First-principles data

## V_Si near the SiO2/4H-SiC(11-20) interface, in 4H-SiC, 6.8 Å from interface 1, site coordinated by 4 C
hybrid DFT (HSE06) results
remark: one site in one model; this method missed its lab check
E_t − E_v (-1/-2), 4H-SiC: 2.51 eV
E_C − E(-1/-2) for 4H-SiC: 0.63 eV
ε(-1/-2) − E_VBM, a-SiO2: 4.89 eV
(-1/-2) charge transition level below the CBM of amorphous SiO2: 2.59 eV
E_t − E_v (-2/-3), 4H-SiC: 2.86 eV
E_C − E(-2/-3) for 4H-SiC: 0.27 eV